Calculated properties

HSE06 on r2SCAN geometries predicts that an H atom (of a hydroxyl; nearest O at 0.973 and 2.18 Å; its O has Ga at 1.96 Å (which has 4 O), In at 2.17 Å (6 O)) at interstitial H (charge -1; as a hydroxyl; nearest metals Ga at 2.5 Å, In at 2.6 Å, Zn at 2.6 Å, Zn at 3.0 Å and In at 3.1 Å) in amorphous oxide with a metal composition of In:Ga:Zn = 3:2:1 (remark: such values missed their lab check, which had only other elements; a learned potential made the glass; it may ionize in a larger cell; metals trap two of the electrons, and in HSE06 such forms are almost never as stable as charge +1; includes a lasting rearrangement of the glass) has a C_Q (e²qQ/h) of ²H of 0.281 MHz and an electric field gradient asymmetry parameter of 0.05. binary-encounter-Bethe (BEB) theory on Hartree-Fock orbitals with an ωB97M-V threshold gives gaseous VCl3(OSiMe3) (name: trichloro(trimethylsiloxo)vanadium) (remark: not checked against measurements; its ionization threshold is unsure) a total electron ionization cross section at 10 eV of 0.0339 Å², a total electron ionization cross section at 12 eV of 0.107 Å², a total electron ionization cross section at 15 eV of 1.77 Å², a total electron ionization cross section at 20 eV of 7.39 Å², a total electron ionization cross section at 30 eV of 15.4 Å² and a total electron ionization cross section at 50 eV of 22.3 Å². DD-r2SCAN predicts that S on Ge's site next to S on Ge's site in diamond-cubic Ge (Fd-3m) (in its lowest form at each charge) has a lowest eigenvalue of the elastic dipole tensor in charge state +2, with the Fermi level at the VBM (positive for lattice expansion) of -3.4 eV, an intermediate principal component of the defect elastic dipole in charge state +2, Fermi energy at the valence-band maximum, positive for a defect that expands the host of -3.4 eV and a maximum principal elastic dipole, charge +2, E_F − E_VBM = 0 (positive for expansion) of 14.6 eV. PBEsol on HSE06 geometries gives the silicon–calcium complex (SiAl–CaAl) in sapphire (Al₂O₃) (charge -1, spin 1/2, about C1 symmetry, nucleus: Ca with 6 O at 2.06 to 2.29 Å, part of the defect, 3.1 Å from the atom with the most spin) (remark: this charge is never the stable one; the isotropic part lacks core polarization) an a_iso for calcium-43 of -0.56 MHz and an anisotropic ⁴³Ca hyperfine constant b (A∥ = a + 2b) of -0.09 MHz. G₀W₀@r2SCAN + r2SCAN+rVV10 relaxation energies predicts that rhodium at the germanium position (RhGe) in ordered GeSe₀.₇₅S₀.₂₅ (P-1, triclinic) (chemically ordered alloy, 2i lattice site, coordination shell of 1 S and 2 Se with mean radius 2.53 Å) (remark: less sure for a partly filled d or f shell; a lower state may be missing; not converged with the cell's size; not checked against measurements) has a (0/+) thermodynamic transition level above the valence band edge of 0.50 eV and a (−/0) thermodynamic transition level above the valence band edge of 0.83 eV. r2SCAN with semicore states predicts that a Ga atom (bonded to 4 O at 1.84 to 1.90 Å) in amorphous Ga-Zn oxide (Ga:Zn = 5:1) (defect-free, quenched sample 5) (remark: such values missed their lab check; a learned potential made the glass) has a ⁷¹Ga C_Q of 22.7 MHz. PBEsol gives the band of the C-C stretch of CH3 bonded to C (mixed with the N-C stretch of CH3 bonded to N; the higher in wavenumber of 2 such; 2 modes per cell) at the reacting site before the step N-Hf(NH2)(NEtMe)2* + NH3 → N-Hf(NH2)2(NEtMe)* + HNEtMe (earlier: Hf(NEtMe)4 binds at N-H and loses NEtMe as HNEtMe, then NH3 replaces the grafted group's NEtMe with NH2, releasing HNEtMe) on (0001) face of beta-Si₃N₄ carrying 6.0 NH₂ sites and 6.0 NH sites per nm² (1.5 nm² per periodic cell) an average interatomic distance in the bonds that stretch of 1.520 Å. harmonic transition-state theory on r2SCAN+rVV10//rev-vdW-DF2 gives CH₃CH₂I* → CH₂CH₂I* + H* on Mo(110) precovered with 10.7 F/nm² (slab cell with a surface area of 1.12 nm²) (remark: the same calculation in rev-vdW-DF2 missed its lab check on clean surfaces' barriers; the layer rearranges into a higher form than its reference, and a lower one may exist; an adsorbed state may be short-lived; the layer has a lower arrangement that the search missed; the barrier may be too high, as the path starts above the reactants' lowest state) a log10 k_b (s⁻¹ per site, unit coverages) at 300 °C of 4.3.